MnTaO3F (Pc) by r²SCAN+U => lower of the donor d fraction at the top of the valence band and the acceptor d fraction at the bottom of the conduction band 56 %
CoWO4·H2O (C2/m, No. 12) by r²SCAN+U => lower of the donor d fraction at the top of the valence band and the acceptor d fraction at the bottom of the conduction band 71 %
double perovskite WMnBa2O6 by r²SCAN+U => lower of the donor d fraction at the top of the valence band and the acceptor d fraction at the bottom of the conduction band 55 %
VMnLiO4 (I2_12_12_1, No. 24) by r²SCAN+U => lower of the donor d fraction at the top of the valence band and the acceptor d fraction at the bottom of the conduction band 48 %
Ta2MnO5F2 (C2/c, No. 15) by r²SCAN+U => lower of the donor d fraction at the top of the valence band and the acceptor d fraction at the bottom of the conduction band 53 %
MoMnO4 (I4_1/a, No. 88) by r²SCAN+U => lower of the donor d fraction at the top of the valence band and the acceptor d fraction at the bottom of the conduction band 40 %
MoMn2O5 (C2/m, No. 12) by r²SCAN+U => lower of the donor d fraction at the top of the valence band and the acceptor d fraction at the bottom of the conduction band 46 %
Pb2MnWO6 (Fm-3m) by r²SCAN+U => lower of the donor d fraction at the top of the valence band and the acceptor d fraction at the bottom of the conduction band 52 %
tetragonal spinel V2MnO4 (I4_1/a, No. 88) by r²SCAN+U => lower of the donor d fraction at the top of the valence band and the acceptor d fraction at the bottom of the conduction band 1 %
VAg3S4 (P4_2/n, No. 86) by r²SCAN+rVV10 => lower of the donor d fraction at the top of the valence band and the acceptor d fraction at the bottom of the conduction band 24 %
Mn2ScNbO6 (R3) by DFT-r2SCAN => lower of the donor d fraction at the top of the valence band and the acceptor d fraction at the bottom of the conduction band 60 %
VMnLa2O6 (P2_1/c, No. 14) by r²SCAN+U => lower of the donor d fraction at the top of the valence band and the acceptor d fraction at the bottom of the conduction band 38 %
MnMoO4·H2O (P-1) by r²SCAN+U+rVV10 => lower of the donor d fraction at the top of the valence band and the acceptor d fraction at the bottom of the conduction band 55 %
VMnCsO4 (F-43m, No. 216) by DFT-r2SCAN => lower of the donor d fraction at the top of the valence band and the acceptor d fraction at the bottom of the conduction band 60 %
WCoCa2O6 (P2_1/c, No. 14) by r²SCAN+U => lower of the donor d fraction at the top of the valence band and the acceptor d fraction at the bottom of the conduction band 48 %
VCoLiSiO6 (C2, No. 5) by r²SCAN+U => lower of the donor d fraction at the top of the valence band and the acceptor d fraction at the bottom of the conduction band 67 %
W2CoZnO8 (P2, No. 3) by r²SCAN+U => lower of the donor d fraction at the top of the valence band and the acceptor d fraction at the bottom of the conduction band 63 %
MoFeO4 (P2/c, No. 13) by r²SCAN+U => lower of the donor d fraction at the top of the valence band and the acceptor d fraction at the bottom of the conduction band 68 %
VCoO3F (Pc, No. 7) by r²SCAN+U => lower of the donor d fraction at the top of the valence band and the acceptor d fraction at the bottom of the conduction band 70 %
Fe2Mo3O8 (Cm) by r²SCAN+U => lower of the donor d fraction at the top of the valence band and the acceptor d fraction at the bottom of the conduction band 63 %
TiMnLa2O6 (P2_1/c, No. 14) by r²SCAN+U => lower of the donor d fraction at the top of the valence band and the acceptor d fraction at the bottom of the conduction band 52 %
Nb2FeO6 (P1, No. 1) by r²SCAN+U => lower of the donor d fraction at the top of the valence band and the acceptor d fraction at the bottom of the conduction band 79 %